1. NaCaP [P4/nmm]: HSE06 calculated band gap 2.01 eV
2. Cr2Ba2OSe2F2 [No. 139]: r2SCAN (remark: not the ground state) net magnetic moment 0.89 μB per atom